Computed values

We ran RPBE on an O dangling bond (backed by two Al) near the interface of amorphous Al₂O₃ on monolayer MoS₂ (1.2 Å into the amorphous Al2O3 from interface 1, total charge 0, reaction: O-H → bare O + H on a nearby anion) (remark: one path at one site in one model; the end is hardly a minimum; not checked against measurements) and found that its E_a,rev is 0.03 eV and its energy of reaction (final minus initial state) is 0.07 eV. When a silicon dangling bond with two silicon back bonds and one oxygen back bond near the interface of lanthanum-doped HfO₂ on SiO₂/Si(001) (0.5 Å into the Si from interface 1, the upper (001) face of Si against SiO2, total charge +1, reaction: Si-H → bare Si + H in a nearby bond) is calculated with HSE06 hybrid DFT (remark: one path at one site in one model; this method missed its lab check), the E_a,rev is 0.57 eV. When the etch step *ZrBr + HBr(g) → *ZrBr-Br + H (on 1 O), where Br is shared with Zr (HBr splitting its H-Br bond; once the site has reacted with 1 HBr) on bare monoclinic ZrO2(-111) (1.33 nm² cell) is calculated with HSE06-D3(BJ)//r2SCAN+rVV10 (remark: not checked against measurements; a barrierless path may exist; a higher saddle may lie on the way; other bonds change too; the product isn't quite the equation's; the saddle covers only a later part of the step; the saddle covers only part of the step), the reverse activation energy from an intermediate is 0.79 eV. We ran HISS on a near-interface Ga dangling bond with three N back-bonds at SiO₂ on both polar faces of GaN (0.7 Å into the GaN from interface 1, the Ga face, (0001), of GaN against SiO2, total charge 0, reaction: among the atoms of Ga-H + H′2, a step that breaks Ga-O, Ga-H and H-H and forms Ga-H and H-H) (remark: one path at one site in one model; a more direct path may be much lower; the products have a lower arrangement; not checked against measurements) and found that its E_a,rev is 0.43 eV. When a vacant O site near the interface of SiO₂ on the (001) surface of Si₀.₅Ge₀.₅ strained to Si (5.7 Å into the amorphous SiO2 from interface 1, total charge 0, reaction: Si-Si + a free H atom → Si• + H-Si, or a bridge of H) is calculated with RPBE (remark: one path at one site in one model; not checked against measurements), the E_a,rev is 1.06 eV. We ran rev-vdW-DF2//r2SCAN+rVV10 on the etch step (*N)2(*NH)SiCl + HCl(g) → (*N)(*NH)SiCl2 + *NH (HCl breaking the Si-N back bond (to *N)) on β-Si3N4(0001) with 6.0 Cl and 6.0 NH per nm² (1.50 nm² cell) (remark: r2SCAN+rVV10 missed its lab check on barriers; a higher saddle may lie on the way; the product is barely a minimum; the saddle covers only a later part of the step; the saddle covers only part of the step; the saddle may be that of another motion) and found that its E_a,rev is 0.02 eV. When the reaction BH3(g) → BH2* + H* (dissociative adsorption) at the two atoms of one dimer (bare Si and bare Si) on clean Si(001)-(2×1) with one subsurface P atom just below the reaction site (2.36 nm² cell) is calculated with r2SCAN+rVV10 (remark: this method missed its lab check on barriers; a higher saddle may lie on the way; the saddle covers only a later part of the step; the saddle covers only part of the step), the E_a,rev is 0.07 eV. When the reaction O-Zr(NEtMe)3* → O-Zr(NEtMe)(NMeCHMe)* + HNEtMe (hydrogen transfer between ligands; following O-H* + Zr(NEtMe)4 → O-Zr(NEtMe)3* + HNEtMe; the grafted Zr is bonded to one O and one OH of the surface) on (101) face of α-cristobalite (SiO₂) bearing 4.9 single silanols (≡Si–OH) per square nanometre (1.63 nm² cell) is calculated with r2SCAN+rVV10 (remark: not checked against measurements; other bonds change too), the reverse barrier from the adsorbed products is 0.85 eV and the overall barrier for reaction and desorption, taken as the largest uphill energy difference from any earlier to any later state is 1.75 eV.